alpha-strontium carbodiimide was studied in diffusion Monte Carlo on cohesion (with LDA's fixed nodes, against r2SCAN+rVV10), where its change in cohesive energy on going from DFT to diffusion QMC equals -0.19 eV atom⁻¹. Within diffusion Monte Carlo on cohesion (with LDA's fixed nodes, against r2SCAN), Sr3Sc2O6 (I4/mmm) is found to have a change in cohesive energy on going from DFT to diffusion QMC of -0.14 eV atom⁻¹. Within diffusion Monte Carlo on cohesion (with LDA's fixed nodes, against r2SCAN), potassium tetrafluoroiodate(III) (I4/mcm) is found to have a change in cohesive energy on going from DFT to diffusion QMC of -0.10 eV atom⁻¹. Na3BrCl2 (P-3m1) was studied in diffusion Monte Carlo on cohesion (with LDA's fixed nodes, against r2SCAN), where its change in cohesive energy on going from DFT to diffusion QMC equals 0.07 eV atom⁻¹. Within diffusion Monte Carlo on cohesion (with LDA's fixed nodes, against r2SCAN), Ca2PN3 (Cmce) is found to have a change in cohesive energy on going from DFT to diffusion QMC of -0.14 eV atom⁻¹. Within diffusion Monte Carlo on cohesion (with LDA's fixed nodes, against r2SCAN), BaSr2(AsO4)2 (R-3m) is found to have a change in cohesive energy on going from DFT to diffusion QMC of 0.00 eV atom⁻¹. Within diffusion Monte Carlo on cohesion (with LDA's fixed nodes, against r2SCAN), BeAl2SiN4 (Pc) is found to have a change in cohesive energy on going from DFT to diffusion QMC of -0.02 eV atom⁻¹. aluminum fluoride oxide (Pnma) was studied in diffusion Monte Carlo on cohesion (with LDA's fixed nodes, against r2SCAN), where its change in cohesive energy on going from DFT to diffusion QMC equals 0.01 eV atom⁻¹. rock-salt strontium monotelluride was studied in diffusion Monte Carlo on cohesion (with LDA's fixed nodes, against r2SCAN+rVV10), where its change in cohesive energy on going from DFT to diffusion QMC equals -0.16 eV atom⁻¹. SrS3 (Aea2) was studied in diffusion Monte Carlo on cohesion (with LDA's fixed nodes, against r2SCAN), where its change in cohesive energy on going from DFT to diffusion QMC equals -0.07 eV atom⁻¹. Within diffusion Monte Carlo on cohesion (with LDA's fixed nodes, against r2SCAN), Li2CaSiS4 (I-42m) is found to have a change in cohesive energy on going from DFT to diffusion QMC of -0.02 eV atom⁻¹. Within diffusion Monte Carlo on cohesion (with LDA's fixed nodes, against r2SCAN), dipotassium triselenide (Cmc2_1) is found to have a change in cohesive energy on going from DFT to diffusion QMC of 0.01 eV atom⁻¹. P4S9 (P21/c) was studied in diffusion Monte Carlo on cohesion (with LDA's fixed nodes, against r2SCAN+rVV10), where its change in cohesive energy on going from DFT to diffusion QMC equals -0.17 eV atom⁻¹. Ba2CaSeO6 (Fm-3m) was studied in diffusion Monte Carlo on cohesion (with LDA's fixed nodes, against r2SCAN), where its change in cohesive energy on going from DFT to diffusion QMC equals -0.09 eV atom⁻¹. cyclodecasulfur (S) (C2/c) was studied in diffusion Monte Carlo on cohesion (with LDA's fixed nodes, against r2SCAN+rVV10), where its change in cohesive energy on going from DFT to diffusion QMC equals -0.24 eV atom⁻¹. C6H2N2TeBr2 (P2_1/c) was studied in diffusion Monte Carlo on cohesion (with LDA's fixed nodes, against r2SCAN), where its change in cohesive energy on going from DFT to diffusion QMC equals 0.01 eV atom⁻¹. Within diffusion Monte Carlo on cohesion (with LDA's fixed nodes, against r2SCAN), BaCa2O3 (P-3m1) is found to have a change in cohesive energy on going from DFT to diffusion QMC of -0.17 eV atom⁻¹. Sb2Te3 (Pnma) was studied in diffusion Monte Carlo on cohesion (with LDA's fixed nodes, against r2SCAN+rVV10), where its change in cohesive energy on going from DFT to diffusion QMC equals -0.16 eV atom⁻¹. Within diffusion Monte Carlo on cohesion (with LDA's fixed nodes, against r2SCAN), Ca2Si5N8 (Cc) is found to have a change in cohesive energy on going from DFT to diffusion QMC of 0.01 eV atom⁻¹. K3Ca2SbO6 (C2/m) was studied in diffusion Monte Carlo on cohesion (with LDA's fixed nodes, against r2SCAN), where its change in cohesive energy on going from DFT to diffusion QMC equals -0.02 eV atom⁻¹. Within diffusion Monte Carlo on cohesion (with LDA's fixed nodes, against r2SCAN), Be2PN3 (Cmc2_1) is found to have a change in cohesive energy on going from DFT to diffusion QMC of -0.13 eV atom⁻¹. ScAlSe3 (Ama2) was studied in diffusion Monte Carlo on cohesion (with LDA's fixed nodes, against r2SCAN+rVV10), where its change in cohesive energy on going from DFT to diffusion QMC equals -0.19 eV atom⁻¹. MgBe2P2 (P-3m1) was studied in diffusion Monte Carlo on cohesion (with LDA's fixed nodes, against r2SCAN), where its change in cohesive energy on going from DFT to diffusion QMC equals -0.24 eV atom⁻¹. Within diffusion Monte Carlo on cohesion (with LDA's fixed nodes, against r2SCAN), Ca6N3H2Br (P-3m1) is found to have a change in cohesive energy on going from DFT to diffusion QMC of -0.17 eV atom⁻¹. Within diffusion Monte Carlo on cohesion (with LDA's fixed nodes, against r2SCAN+rVV10), Ba2CaB6O12 (R-3) is found to have a change in cohesive energy on going from DFT to diffusion QMC of -0.20 eV atom⁻¹. antimony selenide bromide (Pnma) was studied in diffusion Monte Carlo on cohesion (with LDA's fixed nodes, against r2SCAN+rVV10), where its change in cohesive energy on going from DFT to diffusion QMC equals -0.14 eV atom⁻¹. CaSb2F8 (C2/m) was studied in diffusion Monte Carlo on cohesion (with LDA's fixed nodes, against r2SCAN+rVV10), where its change in cohesive energy on going from DFT to diffusion QMC equals -0.12 eV atom⁻¹. potassium hexafluoroyttrate (P2_1/c) was studied in diffusion Monte Carlo on cohesion (with LDA's fixed nodes, against r2SCAN), where its change in cohesive energy on going from DFT to diffusion QMC equals 0.00 eV atom⁻¹. SrCa4(PO4)3F (P63) was studied in diffusion Monte Carlo on cohesion (with LDA's fixed nodes, against r2SCAN), where its change in cohesive energy on going from DFT to diffusion QMC equals -0.07 eV atom⁻¹. Within diffusion Monte Carlo on cohesion (with LDA's fixed nodes, against r2SCAN), SrCaMgP2 (Cmc2_1) is found to have a change in cohesive energy on going from DFT to diffusion QMC of -0.17 eV atom⁻¹. SrB2C2 (I4/mcm) was studied in diffusion Monte Carlo on cohesion (with LDA's fixed nodes, against r2SCAN), where its change in cohesive energy on going from DFT to diffusion QMC equals -0.09 eV atom⁻¹. Within diffusion Monte Carlo on cohesion (with LDA's fixed nodes, against r2SCAN+rVV10), LiPN2 (I-42d) is found to have a change in cohesive energy on going from DFT to diffusion QMC of -0.08 eV atom⁻¹.